Computed values

Calculations on an M-phase (P21/c) ZrO₂ (001) film with 6 layers of metal ions and vacuum on both sides (2 × 1 lateral supercell, no passivation, Ba_Zr ×1 and V_O ×1 per 54 Å² cell, dopants in the outermost cation plane) with LDA on r2SCAN+rVV10 geometries (remark: not checked against measurements) yield an E_sol per Ba (rocksalt BaO → monoclinic ZrO₂) of -1.775 eV per Ba and a doping-induced change in the vacuum level difference (dopant-side surface minus opposite surface) of -2.12 eV.
With PBEsol on r2SCAN+rVV10 geometries, we obtain for a slab model of the tetragonal Hf₀.₅Zr₀.₅O₂ (101) surface (P42/nmc, free-standing, 6 cation layers) (Miller indices for a 3.6 × 3.6 × 5.2 Å cell, alternate Hf and Zr planes, bare, 1 Ba_Hf and 1 V_O per 45 Å² of cell area, dopants placed mid-slab) (remark: not checked against measurements; includes the doped film's leaving its phase) an E_sol per Ba (rocksalt BaO → monoclinic HfO₂) of 0.075 eV per Ba and a magnitude of the dopant-induced change in the vacuum potential step across the slab of 0.34 eV.